Computed values

With r2SCAN molecular dynamics, we obtain for a primary knock-on aluminum atom in AlAs [F-43m, cubic] (10.9 eV PKA bonded to 4 As, 144-atom supercell, 0 K, recoil along [-1 1 0.2], 43° from the direction to a bonded neighbor, impact parameter 0.6 Å relative to the Al atom 4.0 Å ahead, single trajectory) a potential energy over the perfect crystal's (at 36.42 fs) of 5.25 eV, a potential energy over the perfect crystal's (at 55.71 fs) of 7.38 eV, a potential energy over the perfect crystal's (at 81.09 fs) of 8.00 eV, a potential energy over the perfect crystal's (at 120.01 fs) of 8.62 eV, a potential energy over the perfect crystal's (at 183.22 fs) of 7.96 eV and a potential energy over the perfect crystal's (at 270.87 fs) of 7.28 eV.

With r2SCAN molecular dynamics, we obtain for a primary knock-on oxygen atom in Si2N2O (sinoite (c < b < a), bonded to 2 Si, 200-atom model, 0 K, kick ~3° from [100], 18° from aiming at a bonded neighbour, trajectory line 0.5 Å from the Si atom 1.6 Å ahead, 35.7 eV knock-on, one trajectory) a potential energy over the perfect crystal's (at 27.63 fs) of 19.38 eV, a potential energy over the perfect crystal's (at 42.29 fs) of 24.72 eV, a potential energy over the perfect crystal's (at 62.03 fs) of 27.85 eV, a potential energy over the perfect crystal's (at 93.98 fs) of 25.17 eV, a potential energy over the perfect crystal's (at 139.11 fs) of 19.07 eV and a potential energy over the perfect crystal's (at 208.19 fs) of 19.48 eV.

Calculations on a primary knock-on arsenic atom in ordered In0.5Ga0.5As (zinc blende, CuAu-type order, NN shell 2 Ga + 2 In, N = 144 atoms, 0 K, recoil at ~3° to [111] and 70° to the nearest bond, impact parameter 2.2 Å w.r.t. the As atom 3.3 Å ahead, one trajectory, E_recoil = 9.95 eV) with RPBE on r2SCAN geometries (remark: not checked against measurements) yield a potential energy over the perfect crystal's (at the trajectory's highest frame) of 7.40 eV.

Calculations on a recoiling S atom in WS2 (2H polytype, bonded to 3 W, 150-atom cell at 0 K, at r2SCAN+rVV10's lattice, kicked along [0.8 -1 0.2 -0.14], 60° from pointing at a bonded neighbour, on a line that passes 1.4 Å from the S atom 2.8 Å ahead, one trajectory after a recoil of 14.3 eV) with r²SCAN (remark: not checked against measurements) yield a potential energy over the perfect crystal's (at the trajectory's highest frame) of 11.54 eV.

With r2SCAN molecular dynamics, we obtain for a recoiling Sb atom in Sb2Te3 (tetradymite structure, bonded to 6 Te, 140-atom cell at 0 K, at r2SCAN+rVV10's lattice, kicked about 3° off [10-10], 42° from pointing at a bonded neighbour, on a line that passes 2.1 Å from the Te atom 2.4 Å ahead, one trajectory after a recoil of 9.95 eV) a potential energy over the perfect crystal's (at 860.38 fs) of 4.69 eV.

With r2SCAN molecular dynamics, we obtain for a recoiling Ga atom in GaSb [F-43m] (bonded to 4 Sb, 144-atom cell at 0 K, kicked along [-1 -0.72 0.65], 11° from pointing at a bonded neighbour, on a line that passes 0.5 Å from the Sb atom 2.6 Å ahead, one trajectory after a recoil of 15.7 eV) (remark: the pseudopotentials are a few % off in the closest collision) a potential energy over the perfect crystal's (at 651.74 fs) of 10.35 eV.

With RPBE on r2SCAN geometries, we obtain for a primary knock-on oxygen atom in InGaZnO4 (layered, Ga/Zn-ordered structure, axes b < a < c, bonded to 2 Ga and 2 Zn, 182-atom cell at 0 K, kicked about 3° off the line of one of its bonds, towards that neighbour, 3° from pointing at a bonded neighbour, 82° from the c axis, on a line that passes 0.1 Å from the Ga atom 1.9 Å ahead, one trajectory after a recoil of 35.7 eV) (remark: not checked against measurements; may be off, as a trajectory didn't conserve energy well) a potential energy over the perfect crystal's (at the trajectory's highest frame) of 29.23 eV.

Calculations on a primary knock-on oxygen atom in HfO2 (baddeleyite, monoclinic, a < b < c, β = 99°, PKA with 4 Hf nearest bonded neighbours, 192 atoms, 0 K, PKA [1 0.58 -0.25], angle to a bonded-neighbour direction 31°, impact parameter 1.0 Å relative to the O atom 2.8 Å ahead, ER = 35.7 eV, single trajectory) with r2SCAN molecular dynamics yield a potential energy over the perfect crystal's (at 313.05 fs) of 16.42 eV and a potential energy over the perfect crystal's (at 470.54 fs) of 12.73 eV.

With r2SCAN molecular dynamics, we obtain for a primary knock-on selenium atom in WSe2 (2H polytype, bonded to 3 W, 150-atom supercell at 0 K, r2SCAN+rVV10 lattice, recoil along [-1 0.24 0.76 0.03], 38° off a bond direction, passing 1.0 Å from the Se atom 3.1 Å ahead, single trajectory at 27.1 eV recoil) a potential energy over the perfect crystal's (at 697.46 fs) of 13.94 eV and a potential energy over the perfect crystal's (at 1042.46 fs) of 11.87 eV.

Calculations on a primary knock-on nitrogen atom in GaN [P63mc, hexagonal] (wurtzite phase, primary knock-on atom with 4 Ga nearest neighbors, 192-atom simulation cell, T = 0 K, initial velocity along [0.45 -1 0.55 0.56], 32° from the vector to a nearest neighbor, aimed 1.0 Å wide of the Ga atom 1.6 Å ahead, one 15.7 eV recoil event) with r2SCAN molecular dynamics yield a potential energy over the perfect crystal's (at 26.14 fs) of 10.53 eV, a potential energy over the perfect crystal's (at 39.17 fs) of 12.53 eV, a potential energy over the perfect crystal's (at 59.54 fs) of 12.62 eV, a potential energy over the perfect crystal's (at 87.34 fs) of 13.54 eV, a potential energy over the perfect crystal's (at 131.26 fs) of 11.65 eV and a potential energy over the perfect crystal's (at 197.24 fs) of 11.11 eV.

With r2SCAN molecular dynamics, we obtain for a recoiling Sb atom in AlSb [F-43m] (bonded to 4 Al, 144-atom cell at 0 K, kicked along [0.32 -0.48 1], 26° from pointing at a bonded neighbour, on a line that passes 1.2 Å from the Al atom 2.4 Å ahead, one trajectory after a recoil of 14.3 eV) a potential energy over the perfect crystal's (at 7.58 fs) of 0.67 eV, a potential energy over the perfect crystal's (at 10 fs) of 1.17 eV, a potential energy over the perfect crystal's (at 15.01 fs) of 2.44 eV, a potential energy over the perfect crystal's (at 23.33 fs) of 3.64 eV, a potential energy over the perfect crystal's (at 35.27 fs) of 4.20 eV and a potential energy over the perfect crystal's (at 50.4 fs) of 5.90 eV.

With PBEsol on r2SCAN geometries, we obtain for a primary knock-on fluorine atom in AlF3 (α-AlF3, 2 Al neighbours, 176-atom supercell at 0 K, PKA direction [0.86 0.14 -1 0.32], 29° from the closest bond direction, impact parameter 0.9 Å with the Al atom 1.6 Å ahead, single trajectory at E_PKA = 29.7 eV) (remark: not checked against measurements) a potential energy over the perfect crystal's (at the trajectory's highest frame) of 18.44 eV.